Task: estimate the TM result for Ca1 Mg3 in P6$_3$/mmc.
Answer: mean atomic volume 26.0 Å³/atom